DFT results

[a mean-field microkinetic model on rev-vdW-DF2 (worse than guessing on published processes)] thermal Rh ALD recipe on Rh(111) with Rh(HFAC)(CO)2 dosed first and CH3CH2OH second, doses: 10 Pa for 2 s then 100 Pa for 10 s, with 5 s purges, hfac: hexafluoroacetylacetonate (remark: this model missed its lab check; the model has no sink for the precursor's carbon, so any that stays limits growth; no growth of Rh, with solid RhF3 favoured; that may be false, as this functional puts deposition too far uphill): net Rh loading per cycle at T = 300 °C = 0.00 atoms/nm²